Calculated properties

When triclinic BiBrCdCl5Rb in P1 is calculated with r²SCAN (remark: doubtful), the me* is 1.15 m_e.
We ran GGA-PBEsol on KNaCdSnS4 in I-4 and found that its me* is 0.28 m_e.
We ran r²SCAN+D3(BJ) on monoclinic BiCuO2 in C2/m and found that its me* is 0.37 m_e.
We ran MS0 on orthorhombic AgBaInSSe2 in Cmcm and found that its me* is 0.15 m_e.